Calculated properties

According to ωB97M-V/SMD//B3LYP-D4 with 12 explicit outer waters plus a DLPNO-CCSD(T) correction found without them, [BiCl(H2O)7]²⁺ + Cl⁻ = [BiCl2(H2O)6]⁺ + H2O in aqueous solution (remark: the same calculation in ωB97M-V/SMD missed its lab check; the method's mean absolute error on like measurements is 2.3 log units) has a log10 of the binding constant at 25 °C of 2.2.

At the a collision-limit estimate on ωB97M-V//PBE0-D3(BJ) level, the gas-phase reaction MoOCl3 → MoOCl2 + Cl (remark: not checked against measurements) shows a log10 of an upper bound on the high-pressure rate constant in s⁻¹ (200 °C) of -18.1, a log10 of an upper bound on the high-pressure rate constant in s⁻¹ (300 °C) of -12.1 and a log10 of an upper bound on the high-pressure rate constant in s⁻¹ (400 °C) of -7.8.

At the r2SCAN with semicore states level, an O atom (bonded to 1 In, 1 Ga and 1 Zn at 1.82 to 2.20 Å) in amorphous phase of In-Ga-Zn-O with 1:2:1 cation stoichiometry (defect-free, quenched sample 2) (remark: such values missed their lab check; a learned potential made the glass) shows a quadrupole coupling C_Q of ¹⁷O of 5.23 MHz.

According to LDA, wurtzite AlN with In on 33.3% of the cation sites (stress-free, one quasi-random Al32In16N48 cell) has a longitudinal sound speed along c at open circuit of 8.38 km/s.